gas-phase reaction Cu[MeC(NMe)2] + CH3 → Cu(CH3NC(CH3)NCH2) + CH4, Me-amd: N,N'-dimethylacetamidinate
functional: PW6B95-D3(BJ)//ωB97X-D3(BJ)
remark: the same calculation in ωB97M-V missed its lab check on transition metals' reaction enthalpies
298 K reaction enthalpy: -118.3 kJ/mol

thermal ALD of MoSi2 on Mo/Si-terminated tetragonal MoSi2(110) from MoF6, then SiH3Cl, doses: 10 Pa for 2 s then 100 Pa for 10 s, with 5 s purges
functional: a mean-field microkinetic model on rev-vdW-DF2 (worse than guessing on published processes)
remark: this model missed its lab check; some by-products' volatility is assumed; saturation is unsure, as dense layers rebuild the surface; by-products leave only because the model's crowding weakens their binding; self-limited growth; the amount may depend on the film's assumed reach
net Mo atom uptake per ALD cycle at 200 °C: 2.2 atoms/nm²
net Si atom uptake per ALD cycle at 200 °C: 4.4 atoms/nm²
net Mo atom uptake per ALD cycle at 300 °C: 5.4 atoms/nm²
net Si atom uptake per ALD cycle at 300 °C: 11 atoms/nm²
net Mo atom uptake per ALD cycle at 400 °C: 10 atoms/nm²
net Si atom uptake per ALD cycle at 400 °C: 21 atoms/nm²

a-Ga-Zn-O (cation ratio Ga:Zn = 2:1), Ga atom (with a share of the trapped electrons; neighbours O at 1.91, 1.91, 2.04 and 2.28 Å; nearest metal Ga at 2.46 Å; 4.2 Å from the defect) at interstitial H (charge -1; as a hydroxyl; nearest metals Zn at 2.4 Å, Ga at 2.4 Å, Ga at 2.4 Å, Zn at 2.5 Å and Ga at 2.6 Å)
functional: LAK ΔSCF on r²SCAN geometries
remark: not checked against measurements; a learned potential made the glass; metals trap two of the electrons; includes a lasting rearrangement of the glass; without the cell's charged background, about 0.2 eV higher per unit of positive charge
Ga 2p XPS binding energy shift vs. the mean over Ga atoms in the defect-free film: -0.54 eV

aqueous-phase attack of the OH⁻ ion that cleaves the Si–N bond of Si(OH)3-NHSiH3 (a cluster representing silicon nitride), 6 additional explicit water molecules, 1 M etchant, associative mechanism
functional: r²SCAN-D4/SMD//B3LYP-D4
remark: this method missed its lab check
ΔG_RC relative to isolated reactants (T = 25 °C): -25.1 kJ/mol
G(TS1) − ΣG(isolated reactants) at 25 °C (Si–O bond formation and 2 H transfers): 37.0 kJ/mol
ΔG(INT1, adduct) at 25 °C relative to separated reactants: 15.1 kJ/mol
free energy at 25 °C of the second activated complex (2 hydrogen transfers) relative to the sum of the individual reactant free energies: 30.8 kJ/mol
Gibbs free energy of the second intermediate (adduct) relative to the separated reactants at 25 °C: 10.6 kJ/mol
ΔG of the product complex vs. separated reactants (25 °C): -53.0 kJ/mol

single Bi atom adsorbed on monolayer WS2
functional: transition-state theory on rev-vdW-DF2
remark: the same calculation in r2SCAN+rVV10 missed its lab check on barriers; a closer site of lower spin may have been missed; the prefactor is assumed, and may be tenfold off; only a scale, as the barrier is under 3 kT
surface-diffusion hop rate per path, lowest-barrier direction, 25 °C: 2.3e+12 s⁻¹
surface-diffusion hop rate per path, lowest-barrier direction, 100 °C: 3.6e+12 s⁻¹
surface-diffusion hop rate per path, lowest-barrier direction, 250 °C: 6.3e+12 s⁻¹
surface-diffusion hop rate per path, lowest-barrier direction, 400 °C: 9.1e+12 s⁻¹

Ge(111), with one H on each top Ge atom, those unreacted Ge-H bonds that were held in place (8 per cell) around the step Ge-H* + HfCl4 → Ge-HfCl3* + HCl, 1.2 nm² cell
functional: finite-field PBEsol
remark: not checked against measurements; each bond is taken as a local mode
combined infrared band strength of their stretches prior to the step, for polarisation normal to the surface: 187 km/mol

3C-SiC(001) (2×1), H-covered apart from the site, reaction H2O(g) → OH* + H* (dissociative adsorption) at the two atoms of one dimer (bare Si and bare Si), in-plane supercell area 1.52 nm²
functional: r²SCAN+rVV10
new O-Si bond length in the product: 1.64 Å
new H-Si bond length in the product: 1.49 Å

amorphous oxide with a metal composition of In:Ga:Zn = 5:1:3, O atom (bonded to 1 In, 1 Ga and 1 Zn; 1.68 Å from the defect) at interstitial H (charge +1; as a hydroxyl; nearest metals Zn at 2.4 Å, Ga at 2.4 Å, In at 2.4 Å, In at 2.5 Å and Zn at 2.6 Å)
functional: LAK on r²SCAN geometries
remark: such values missed their lab check; a learned potential made the glass
¹⁷O QCC (C_Q): 2.89 MHz

amorphous AlOF model, ligand transfer F* + SiCl3(CH3) → Cl* + SiFCl2(CH3), which hands Cl to a top Al atom (originally bonded to 4 F and 2 O), 1.39 nm² slab cell
functional: transition-state theory on HSE06-D3(BJ)//r²SCAN+rVV10
remark: r2SCAN+rVV10 missed its lab check on barriers; one site of one small amorphous model; the barrier may be largely the molecule's release from another site; the starting site has a lower form
log10 of the rate of passing over the activation barrier in s⁻¹ per available site, gas reactant at 1 Torr, 150 °C: -5.4
log10 of the rate of passing over the activation barrier in s⁻¹ per available site, gas reactant at 1 Torr, 250 °C: -4.3
log10 of the rate of passing over the activation barrier in s⁻¹ per available site, gas reactant at 1 Torr, 350 °C: -3.5
log10 of the unimolecular rate constant in s⁻¹ at 150 °C, adsorbed state to transition state: -1.8
log10 of the unimolecular rate constant in s⁻¹ at 250 °C, adsorbed state to transition state: 0.9
log10 of the unimolecular rate constant in s⁻¹ at 350 °C, adsorbed state to transition state: 2.7

InGaZnO4 with an amorphous structure, O atom (bonded to 3 In and 1 Zn; 2.61 Å from the defect) at an O vacancy holding two H (charge 0; as one H on metal and a hydroxyl; the missing O was bonded to 3 In; nearest metals In at 2.0 Å, In at 2.2 Å, In at 2.3 Å, Zn at 3.0 Å and In at 3.2 Å)
functional: HSE06 on r²SCAN geometries
remark: such values missed their lab check; a learned potential made the glass; includes a lasting rearrangement of the glass
¹⁷O QCC (C_Q): 1.76 MHz

Si0.5Ge0.5(100) with Si–OH and Ge–H on every dimer, alternating sides along the dimer row, N atom (in C11H24N3Zr; bonded to 2 C and Zr; one of 2 alike) of reacted ZrCp(NMe2)3 (turned into C11H24N3Zr (with H from the slab, on O)), at a coverage of 0.82/nm²
functional: r²SCAN ΔSCF on r²SCAN+rVV10 geometries
remark: its lab check passed, but had no case like this; one random arrangement of the alloy; other products may be lower
N 1s core ionization energy (relative to the vacuum level of the surface with no adsorbate, calibrated using one experimental peak): 401.75 eV

Nb3Al in Pm-3n, free-standing [111] NW (diameter 0.77 nm), modeled as a periodic Al6Nb18 cell of 24 atoms
functional: r2SCAN meta-GGA
remark: magnetic here, unlike the bulk, perhaps spuriously
average bond length change upon relaxation from the ideal cut: -3.2 %
max. NW cross-sectional width (nucleus to nucleus): 6.6 Å

amorphous oxide with a metal composition of In:Ga:Zn = 3:2:1, O atom (neighbours Ga at 1.80 Å (which has 4 O), Zn at 1.91 Å (5 O), Zn at 1.92 Å (4 O)), melt-quench model no. 5, without defects
functional: HSE06 ΔSCF on r²SCAN geometries
remark: not checked against measurements; a learned potential made the glass
O 1s XPS binding energy shift vs. the mean over O atoms in the defect-free film: 0.02 eV

Cl-covered Si(110), neutral N atom on Si's site, 1.25 nm² cell
functional: HSE06-D3(BJ)//r²SCAN+rVV10
remark: r2SCAN+rVV10 missed its lab check; includes the strain of a crowded layer
segregation energy from layer 6 to the outermost layer, with the receiving site's Cl lost to the gas phase as ½ Cl2 (negative values favour segregation): -1.25 eV

a single Ru adatom on Ir(111) with a quarter monolayer of O
functional: r²SCAN+rVV10
remark: a lower site may have been missed; the adatom is metastable, as it's lower once it enters or rearranges the surface; the added element's arrangement is assumed
d_min(adatom–O) at the lowest-energy adsorption site: 1.79 Å
Δz from the clean surface's topmost atom, at the most stable binding site: 0.89 Å
QTAIM (Bader) charge at the minimum-energy site: 1.43 e
absolute value of the Hirshfeld-projected spin moment on the adatom, most stable site: 0.00 μ_B

Re6 cluster adsorbed on monolayer MoS2, lowest-lying isomer found, unreacted with the support
functional: rev-vdW-DF2
remark: the same calculation in r2SCAN+rVV10 missed its lab check
energy per atom relative to the bulk metal: 2.99 eV
per-atom atomisation energy of the adsorbed cluster into gas-phase atoms, leaving the clean slab: 5.09 eV

Bi at the Σ9 symmetric tilt boundary with GB plane (221) and tilt axis [1-10] in bcc Mo, solute on the most highly compressed Mo site, 0.89 nm² of boundary per solute atom
functional: r2SCAN meta-GGA
remark: this method missed its lab check
dopant or impurity segregation energy, bulk Mo substitutional site as zero (negative if trapped): -0.56 eV

P-4m2 phase of Si3Ge with antimony substituted for 1.56% of its germanium atoms (1.9×10²⁰ dopants per cm³), chemically ordered alloy, periodic neutral impurities, r2SCAN lattice of the undoped host, spin-orbit coupling neglected
functional: TASK on r²SCAN geometries
remark: the same calculation in HSE06 missed its lab check; the sampled k-points may miss some valleys
Fermi level position above the VBM: 0.992 eV
electron optical mass: 0.442 m0
plasma energy E_p without background dielectric screening: 0.767 eV

OH-covered monoclinic HfO2(-111) (2.3 terminal OH nm⁻², 2.3 bridging OH nm⁻²), band of the Hf-F stretch of F bonded to Hf and Mo (the higher in wavenumber of 2 such; 2 modes per cell) at the reacting site before the step O-MoF5* + H2O → O-MoF4(OH)* + HF (earlier: MoF6 binds at O-H and loses F as HF), 1.3 nm² per periodic cell
functional: r²SCAN+rVV10
remark: not checked against measurements; other bonds also changed, which the equation doesn't show; less sure, as it couples to atoms that were held
integrated IR absorption intensity per cell, polarised along the surface normal: 51 km/mol

initially bare amorphous Al2O3, after adsorbing 7.2 HCl per nm², removal of one surface atom as AlCl3(g), 1.11 nm² cell
functional: r²SCAN+rVV10
remark: not checked against measurements; a rebuilt layer, which a real surface needn't reach; an upper bound; one patch of a glass that a learned potential made
energy required for removal at the least strongly held site found, any ligands being taken from the surface: 4.56 eV

hexagonal La2O3, tin on the lanthanum site (Sn_{La}), charge 0, spin 1/2, about C3v symmetry, nucleus: La with 7 O at 2.35 to 2.78 Å, 6.43 Å from the atom with the most spin
functional: DD-PBE0 on HSE06 geometries
remark: this charge is never the stable one; the isotropic part lacks core polarization
¹³⁹La isotropic hyperfine coupling constant: 8.42 MHz
¹³⁹La dipolar hyperfine term A_dip (A∥ = A_iso + 2A_dip): 0.26 MHz

In2O3 with an amorphous structure, In atom (bonded to 6 O at 2.10 to 2.32 Å), melt-quench model no. 5, without defects
functional: r²SCAN with semicore states
remark: such values missed their lab check, which had only other elements; a learned potential made the glass
¹¹⁵In NMR quadrupolar coupling parameter C_Q: -147 MHz

amorphous In-Ga oxide (In:Ga = 3:1), 108 O atoms, defect-free, quenched sample 8
functional: r²SCAN with semicore states
remark: such values missed their lab check; a learned potential made the glass
mean absolute ¹⁷O NQCC (C_Q) over all O nuclei: 3.33 MHz
magnitude of the ¹⁷O quadrupole coupling constant C_Q averaged over the 44 atoms with 3 metal nearest neighbors: 4.68 MHz
magnitude of the ¹⁷O quadrupole coupling constant C_Q averaged over the 63 atoms with 4 metal nearest neighbors: 2.36 MHz

ZrSiO4 in I41/amd, vacancy of O next to a vacancy of Si, charge -1, spin 1/2, about C1 symmetry, nucleus: Zr with 8 O at 1.92 to 2.38 Å, 4.51 Å from the atom with the most spin
functional: DD-PBE0 on HSE06 geometries
remark: this charge is never the stable one; the sign means little, as η is near 1
C_Q(⁹¹Zr): 43.4 MHz

Sn(OH)3-NHSn(OH)3 + H3O⁺ acid hydrolysis reaction (aq, Sn–N cleavage, cluster model of oxidized Sn nitride surface), extra explicit H2O: 3, etchant: 1 mol/L, reaction type: hydrolysis
functional: r²SCAN-D4/SMD//B3LYP-D4
remark: this method missed its lab check; includes the metal's uptake of water; the metal may hold too few waters; forms with a further bridge, which can be much lower, were left out
ΔG_RC relative to isolated reactants (T = 25 °C): -123.5 kJ/mol
ΔG of the product complex vs. separated reactants (25 °C): -150.6 kJ/mol

MoF6 + CH3SH → Mo(CH3S)F5 + HF (gas-phase protonolysis)
functional: transition-state theory with Eckart tunneling on r²SCAN-D4//ωB97X-D3(BJ)
remark: the same calculation in ωB97M-V missed its lab check on rates
log10 k at 100 °C (high-pressure limit, k in cm³ molecule⁻¹ s⁻¹): -21.4
log10 k at 200 °C (high-pressure limit, k in cm³ molecule⁻¹ s⁻¹): -19.9
log10 k at 300 °C (high-pressure limit, k in cm³ molecule⁻¹ s⁻¹): -18.8
log10 k at 400 °C (high-pressure limit, k in cm³ molecule⁻¹ s⁻¹): -18.1

ZnTe in F-43m, aluminum on the zinc site (Al_{Zn}), defects of charge +1 at 1×10²⁰ cm⁻³, 300 K, single-mode relaxation time approximation, no scattering by free electrons or holes
functional: PBEsol (partly with r²SCAN force constants) + T-matrix and Boltzmann transport
remark: the same calculation in r2SCAN missed its lab check on dopants that give free carriers; the defect's scattering is probably a little low
phonon frequency at 50% cumulative lattice thermal conductivity: 0.90 THz
phonon mean-free-path threshold below which 50% of heat conduction occurs: 560 nm

gas-phase abstraction Si(CH3)3(N(CH3)2) + O → Si(CH2)(CH3)2(N(CH3)2) + OH
functional: transition-state theory with Eckart tunneling on r²SCAN-D4//ωB97X-D3(BJ)
log10 k at 100 °C (high-pressure limit, k in cm³ molecule⁻¹ s⁻¹): -9.3
log10 k at 200 °C (high-pressure limit, k in cm³ molecule⁻¹ s⁻¹): -9.4
log10 k at 300 °C (high-pressure limit, k in cm³ molecule⁻¹ s⁻¹): -9.7
log10 k at 400 °C (high-pressure limit, k in cm³ molecule⁻¹ s⁻¹): -9.9

the gas-phase protolysis SiHCl(CH3)2 + H2 → SiH2ClCH3 + CH4
functional: PBE0-D3(BJ)//ωB97X-D3(BJ)
remark: the same calculation in ωB97M-V missed its lab check on activation energies
singlet TS enthalpy relative to isolated reactants (T = 298 K): 260.5 kJ/mol

reaction TiF4* → TiF3* + F* on Al-terminated γ-TiAl(110) precovered with 8.8 CH3 per nm², slab cell with a surface area of 1.37 nm²
functional: harmonic transition-state theory on rev-vdW-DF2
remark: this method missed its lab check on clean surfaces' barriers; the surface itself rearranges; the layer rearranges into a higher form than its reference, and a lower one may exist; the layer has a lower arrangement that the search missed; the barrier may be too high, as the path starts above the reactants' lowest state; the search may have missed a lower arrangement of the layer; may include a further rebuilding of the surface; the layer is metastable; may be too fast, as any rise to the separated fragments isn't counted
log₁₀ of the forward rate constant k_f (s⁻¹) at 200 °C: -2.6
log₁₀ of the forward rate constant k_f (s⁻¹) at 300 °C: 0.1
log₁₀ of the forward rate constant k_f (s⁻¹) at 400 °C: 2.0

0°-aligned CdCl2-on-SnSe2 heterobilayer with AbC-BcA stacking order, atomic planes listed from the bottom, A/B/C for anions, layers strained to share one in-plane unit cell
functional: rev-vdW-DF2 with spin-orbit coupling
remark: not checked against measurements
theoretical band gap: 0.63 eV

polar orthorhombic HfO2 (space group 29) with a cation-site Sn fraction of 6.25%, (111) film, 0% biaxial strain, one Hf30Sn2O64 SQS, lowest-barrier unconstrained switching path found, 32 f.u.
functional: r²SCAN+rVV10
volume per cation at the transition state: 33.44 Å3
theoretical band gap (at the transition state): 4.46 eV